At the PBEsol on r2SCAN+rVV10 geometries level, a free-standing (100) film of 6 cation layers cut from monoclinic (P21/c) HfO2 (with 1 HF taken up on each face per 27 Å² cell) (remark: not checked against measurements) shows a surface energy σ (mean of both faces, relative to the crystal and free HF at 0 K) of 0.5 J/m², an excess energy over the bulk monoclinic (P21/c) polymorph and free HF molecules at 0 K of 135.6 meV per cation and a binding energy per adsorbed HF relative to the pristine film (negative for favorable binding) of -2.268 eV.
At the PBEsol on r2SCAN+rVV10 geometries level, a freestanding (110)-oriented monoclinic ZrO2 (P21/c) thin film with a thickness of 8 cation layers (3 HF adsorbed on each surface per 39 Å² cell) (remark: not checked against measurements) shows a surface energy σ (mean of both faces, relative to the crystal and free HF at 0 K) of -0.9 J/m², an excess energy over the bulk monoclinic (P21/c) polymorph and free HF molecules at 0 K of -269.2 meV per cation and a binding energy per adsorbed HF relative to the pristine film (negative for favorable binding) of -1.818 eV.
At the HSE06 on r2SCAN+rVV10 geometries level, a substrate-free TiO2 film (tetragonal rutile, P42/mnm) with (001) orientation and 7 layers of cations (pristine surface) (remark: not checked against measurements) shows a surface energy σ (mean of both faces) of 1.6 J/m² and an absolute difference in E_vac between the top and bottom surfaces of 0.00 eV.
At the LDA on r2SCAN+rVV10 geometries level, a free-standing (-111) film of 3 cation layers cut from monoclinic (P21/c) Hf0.5Zr0.5O2 (Hf and Zr in alternate planes, with 4 H2O taken up on each face per 44 Å² cell) (remark: the same calculation in r2SCAN+rVV10 missed its lab check) shows a surface energy σ (mean of both faces, relative to the crystal and free H2O at 0 K) of -0.8 J/m² and a binding energy per adsorbed H2O relative to the pristine film (negative for favorable binding) of -1.492 eV.